DFT results

formula, case, theory, remark, result
the aqueous oxidation of the Si-Si bond of Si(SiH3)F2-SiH3 (a cluster model of silicon) by H2O2, "6 further explicit waters, etchant at 1 mol/L, multistep oxidation", ωB97M-V/SMD//B3LYP-D4, this method missed its lab check; the change with temperature is unreliable, "Gibbs free energy barrier at 80 °C (largest rise from the reactants or any preceding minimum) 75.3 kJ mol⁻¹; log10 k (Eyring, per bond, k in s⁻¹, 80 °C, 1 M etchant) 1.7"
aqueous-phase Ge–H bond breaking induced by OH⁻ in the Ge(GeH3)(SiH3)2–H cluster representing SiGe, "microsolvated by 3 additional H2O, c(etchant) = 1 mol/L, direct path without an adduct", ωB97M-V/SMD//B3LYP-D4, this method missed its lab check; the change with temperature is unreliable; ωB97M-V's barriers for Ge and SiGe are far above those from measured etch rates, "Gibbs free energy barrier at 80 °C (largest rise from the reactants or any preceding minimum) 143.5 kJ mol⁻¹; log10 k (Eyring, per bond, k in s⁻¹, 80 °C, 1 M etchant) -8.4"
aqueous cleavage of the Si-C bond of Si(OH)2-CH2 in the ring Si(OH)2CH2(SiH2CH2) (a cluster model of SiC or SiCO) by OH⁻, "3 additional explicit H₂O, etchant at 1 mol L⁻¹, associative reaction path", ωB97M-V/SMD//B3LYP-D4, this method missed its lab check; the change with temperature is unreliable, "Gibbs free energy barrier at 80 °C (largest rise from the reactants or any preceding minimum) 56.6 kJ mol⁻¹; log10 k (Eyring, per bond, k in s⁻¹, 80 °C, 1 M etchant) 4.5"
the aqueous cleavage of the Zr-O bond of Zr(OH)3-OZr(OH)3 (a cluster model of ZrO2) by H3PO4, "4 further explicit waters, etchant at 1 mol/L, a path on which the metal first binds the new group", ωB97M-V/SMD//B3LYP-D4, "this method missed its lab check; the change with temperature is unreliable; a lower path may exist; the metal has fewer neighbors than in many solids, so may react far more easily than its film; the metal may hold too few waters; ωB97M-V's barriers on metals are below measured ones; forms with a further bridge, which can be much lower, were left out", "Gibbs free energy barrier at 80 °C (largest rise from the reactants or any preceding minimum, including off-path minima) 59.9 kJ mol⁻¹; log10 k (Eyring, per bond, k in s⁻¹, 80 °C, 1 M etchant) 4.0; Gibbs free energy barrier at 160 °C (largest rise from the reactants or any preceding minimum, including off-path minima) 61.4 kJ mol⁻¹; log10 k (Eyring, per bond, k in s⁻¹, 160 °C, 1 M etchant) 5.6"
aqueous cleavage of the Si-O bond of Si(OH)F2-OH by F⁻ with NH4⁺, "3 more waters included explicitly, 1 mol dm⁻³ etchant with its components already associated, proceeds associatively", ωB97M-V/SMD//B3LYP-D4, this method missed its lab check; the change with temperature is unreliable, Gibbs free energy barrier at 80 °C (largest rise from the reactants or any preceding minimum) 55.8 kJ mol⁻¹; lg(k/s⁻¹) per bond from Eyring theory at 80 °C and c(preassociated etchant) = 1 mol/L 4.6
the aqueous cleavage of the Ti-O bond of Ti(OH)3-OTi(OH)3 (a cluster model of TiO2) by H2PO4⁻, "3 further explicit waters, etchant at 1 mol/L, a path on which the metal first binds the new group", ωB97M-V/SMD//B3LYP-D4, "this method missed its lab check; the change with temperature is unreliable; the metal has fewer neighbors than in many solids, so may react far more easily than its film; the metal may hold too few waters; ωB97M-V's barriers on metals are below measured ones; forms with a further bridge, which can be much lower, were left out", "Gibbs free energy barrier at 80 °C (largest rise from the reactants or any preceding minimum, including off-path minima) 51.4 kJ mol⁻¹; log10 k (Eyring, per bond, k in s⁻¹, 80 °C, 1 M etchant) 5.3; Gibbs free energy barrier at 160 °C (largest rise from the reactants or any preceding minimum, including off-path minima) 52.2 kJ mol⁻¹; log10 k (Eyring, per bond, k in s⁻¹, 160 °C, 1 M etchant) 6.7"
hydrolysis of the Si-Si bond in Si(SiH3)(OH)2-SiH3 (a cluster model of silicon) in aqueous solution, "in water alone, 1 additional explicit solvent water, associative mechanism", ωB97M-V/SMD//B3LYP-D4, this method missed its lab check; the change with temperature is unreliable, Gibbs free energy barrier at 80 °C (largest rise from the reactants or any preceding minimum) 120.6 kJ mol⁻¹; common logarithm of the transition-state theory (TST) rate per bond per second in pure water at 80 °C -5.0; Gibbs free energy barrier at 160 °C (largest rise from the reactants or any preceding minimum) 133.6 kJ mol⁻¹; common logarithm of the transition-state theory (TST) rate per bond per second in pure water at 160 °C -3.2
the aqueous cleavage of the Si-O bond of Si(OH)3-OH by H3PO4, "2 further explicit waters, etchant at 1 mol/L, associative path", ωB97M-V/SMD//B3LYP-D4, this method missed its lab check; the change with temperature is unreliable, "Gibbs free energy barrier at 80 °C (largest rise from the reactants or any preceding minimum) 66.7 kJ mol⁻¹; log10 k (Eyring, per bond, k in s⁻¹, 80 °C, 1 M etchant) 3.0; Gibbs free energy barrier at 160 °C (largest rise from the reactants or any preceding minimum) 83.4 kJ mol⁻¹; log10 k (Eyring, per bond, k in s⁻¹, 160 °C, 1 M etchant) 2.9"
the aqueous cleavage of the Si-Ge bond of Si(OH)3-GeH3 (a cluster model of SiGe) by HF2⁻ with NH4⁺, "3 further explicit waters, etchant at 1 mol/L, its parts already together, associative path", ωB97M-V/SMD//B3LYP-D4, this method missed its lab check; the change with temperature is unreliable; ωB97M-V's barriers for Ge and SiGe are far above those from measured etch rates, Gibbs free energy barrier at 80 °C (largest rise from the reactants or any preceding minimum) 52.5 kJ mol⁻¹; lg(k/s⁻¹) per bond from Eyring theory at 80 °C and c(preassociated etchant) = 1 mol/L 5.1
the aqueous cleavage of the Ge-Ge bond of Ge(GeH3)(OH)2-GeH3 (a cluster model of germanium) by water, "1 further explicit water, in pure water, direct path with no adduct", ωB97M-V/SMD//B3LYP-D4, this method missed its lab check; the change with temperature is unreliable; ωB97M-V's barriers for Ge and SiGe are far above those from measured etch rates, Gibbs free energy barrier at 80 °C (largest rise from the reactants or any preceding minimum) 161.0 kJ mol⁻¹; common logarithm of the transition-state theory (TST) rate per bond per second in pure water at 80 °C -10.9; Gibbs free energy barrier at 160 °C (largest rise from the reactants or any preceding minimum) 172.1 kJ mol⁻¹; common logarithm of the transition-state theory (TST) rate per bond per second in pure water at 160 °C -7.8
OH⁻ attack on a Si(OSiH3)(OH)2-OSiH3 cluster representing SiO2 with Si–O bond rupture in aqueous medium, "+1 explicit H2O, [etchant] = 1 M, associative route", ωB97M-V/SMD//B3LYP-D4, this method missed its lab check; the change with temperature is unreliable; with so few waters the barrier may be far off, "Gibbs free energy barrier at 80 °C (largest rise from the reactants or any preceding minimum) 52.9 kJ mol⁻¹; log10 k (Eyring, per bond, k in s⁻¹, 80 °C, 1 M etchant) 5.0"
OH⁻ attack on a WO2(OH)-OWO2OH cluster representing WO3 with W–O bond rupture in aqueous medium, "1 extra explicit H2O, 1 M etchant, hydrolysis", ωB97M-V/SMD//B3LYP-D4, "this method missed its lab check; the change with temperature is unreliable; the metal has fewer neighbors than in many solids, so may react far more easily than its film; the metal may hold too few waters; with so few waters the barrier may be far off; ωB97M-V's barriers on metals are below measured ones; forms with a further bridge, which can be much lower, were left out", "Gibbs free energy barrier at 80 °C (largest rise from the reactants or any preceding minimum) 32.1 kJ mol⁻¹; log10 k (Eyring, per bond, k in s⁻¹, 80 °C, 1 M etchant) 8.1"
aqueous-phase attack of the NH2O⁻ ion that cleaves the Si–N bond of SiF3-N(SiH3)2 (a cluster representing silicon nitride), "3 additional explicit H₂O, etchant at 1 mol L⁻¹, associative reaction path", ωB97M-V/SMD//B3LYP-D4, this method missed its lab check; the change with temperature is unreliable; ωB97M-V's Si-N barriers are far below those from measured etch rates, "Gibbs free energy barrier at 80 °C (largest rise from the reactants or any preceding minimum) 42.6 kJ mol⁻¹; log10 k (Eyring, per bond, k in s⁻¹, 80 °C, 1 M etchant) 6.6"
the aqueous cleavage of the B-O bond of B(OH)F-OSi(OH)3 (a cluster model of borosilicate glass) by HF2⁻ with NH4⁺, "3 further explicit waters, etchant at 1 mol/L, its parts already together, associative path", ωB97M-V/SMD//B3LYP-D4, "this method missed its lab check; the change with temperature is unreliable; rough, as its top isn't a saddle", "Gibbs free energy barrier at 80 °C (largest rise from the reactants or any preceding minimum, including off-path minima) 49.3 kJ mol⁻¹; lg(k/s⁻¹) per bond from Eyring theory at 80 °C and c(preassociated etchant) = 1 mol/L 5.6"
aqueous cleavage of the Si-O bond of Si(C(CH3)3)(OH)2-OSiH3 (a cluster model of a low-k film or a silane's monolayer) by HF, "3 additional explicit H₂O, etchant at 1 mol L⁻¹, associative reaction path", ωB97M-V/SMD//B3LYP-D4, this method missed its lab check; the change with temperature is unreliable, "Gibbs free energy barrier at 80 °C (largest rise from the reactants or any preceding minimum) 86.9 kJ mol⁻¹; log10 k (Eyring, per bond, k in s⁻¹, 80 °C, 1 M etchant) 0.0"
aqueous cleavage of the Si-O bond of Si(OH)3-OB(OH)3⁻ (a cluster model of borosilicate glass) by two HF, "3 more waters included explicitly, 1 mol dm⁻³ etchant with its components already associated, proceeds associatively", ωB97M-V/SMD//B3LYP-D4, this method missed its lab check; the change with temperature is unreliable, Gibbs free energy barrier at 80 °C (largest rise from the reactants or any preceding minimum) 56.8 kJ mol⁻¹; lg(k/s⁻¹) per bond from Eyring theory at 80 °C and c(preassociated etchant) = 1 mol/L 4.5
"hydrolysis of Si(OH)3-OSi(CH3)3 at the Si-O bond by H2O with H3PO4 as helper, in water (cluster model of a silylated oxide or low-k film)", "3 additional explicit H₂O, etchant at 1 mol L⁻¹, associative reaction path", ωB97M-V/SMD//B3LYP-D4, this method missed its lab check; the change with temperature is unreliable, "Gibbs free energy barrier at 80 °C (largest rise from the reactants or any preceding minimum) 93.9 kJ mol⁻¹; log10 k (Eyring, per bond, k in s⁻¹, 80 °C, 1 M etchant) -1.0; Gibbs free energy barrier at 160 °C (largest rise from the reactants or any preceding minimum) 112.7 kJ mol⁻¹; log10 k (Eyring, per bond, k in s⁻¹, 160 °C, 1 M etchant) -0.6"